First-principles data

With r2SCAN+rVV10, we obtain for the (111) AlICl2 surface (space group C2/m, #12) a surface formation energy of 0.09 J m⁻². With r2SCAN+rVV10, we obtain for the (110) InPtLi2 surface (space group F-43m, #216) a surface formation energy of 1.11 J m⁻². With r2SCAN meta-GGA, we obtain for the (10-12) beta-BaZrP2O8 surface a surface formation energy of 0.65 J m⁻². With r2SCAN meta-GGA, we obtain for the (230) HgCuAgSiS4 surface (space group Pc, #7) (remark: perhaps lowered by a distortion) a surface formation energy of 0.28 J m⁻². With r2SCAN meta-GGA, we obtain for the (211) FeMn7 surface (space group Im-3m, #229) a surface formation energy of 1.86 J m⁻². With r2SCAN meta-GGA, we obtain for the (101) TaTmCa2O6 surface (space group Imm2, #44) (remark: perhaps lowered by a distortion) a surface formation energy of 1.03 J m⁻². Calculations on the (0001) La2SeF4 surface (space group R-3m, #166) with r2SCAN meta-GGA yield a surface formation energy of 0.69 J m⁻². Calculations on the (10-10) NbYN2 surface (space group P63/mmc, #194) with r2SCAN meta-GGA yield a surface formation energy of 2.07 J m⁻². Calculations on the (10-10) GaYTeO6 surface (space group P-31c, #163) with r2SCAN meta-GGA yield a surface formation energy of 1.27 J m⁻². Calculations on the (110) surface of Ba3Sc(CO3)F7 (space group Cmcm) with r2SCAN+rVV10 yield a surface formation energy of 0.63 J m⁻². Calculations on the (100) CuNiZr4 surface (space group I422, #97) (no spin) with r2SCAN meta-GGA yield a surface formation energy of 1.90 J m⁻². With r2SCAN+rVV10, we obtain for the (010) Ti3B3N surface (space group Cmcm, #63) a surface formation energy of 2.37 J m⁻². Calculations on the (311) C54-titanium disilicide surface with r2SCAN meta-GGA yield a surface formation energy of 1.82 J m⁻². With r2SCAN+rVV10, we obtain for the (100) Sn4TiO10 surface (space group P-421m, #113) a surface formation energy of 1.57 J m⁻². With r2SCAN+rVV10, we obtain for the (132) In11Cu9Se20 surface (space group I-4, #82) (remark: may be polar) a surface formation energy of 0.50 J m⁻². With r2SCAN meta-GGA, we obtain for the (210) inverse perovskite InEr3N surface a surface formation energy of 1.57 J m⁻². With r2SCAN meta-GGA, we obtain for the (101) BeAg2GeSe4 surface (space group I-4, #82) a surface formation energy of 0.36 J m⁻². With r2SCAN meta-GGA, we obtain for the (310) Ti4MgN5 surface (space group I4/m, #87) a surface formation energy of 1.45 J m⁻². Calculations on the (110) defect chalcopyrite cadmium indium telluride surface (space group I-4, #82) with r2SCAN meta-GGA yield a surface formation energy of 0.38 J m⁻². With r2SCAN meta-GGA, we obtain for the (210) antiperovskite CuCo3N surface a surface formation energy of 1.98 J m⁻². With r2SCAN meta-GGA, we obtain for the (131) surface of LiMgIn (space group Cmcm) a surface formation energy of 0.53 J m⁻². Calculations on the (0001) OsSm6O12 surface (space group R-3, #148) with r2SCAN meta-GGA yield a surface formation energy of 0.83 J m⁻². Calculations on the (110) surface of Sc4NiBi2 (space group I4/mcm) (no spin) with r2SCAN meta-GGA yield a surface formation energy of 0.84 J m⁻². With r2SCAN meta-GGA, we obtain for the (331) ReV3 surface (space group Fm-3m, #225) a surface formation energy of 3.25 J m⁻².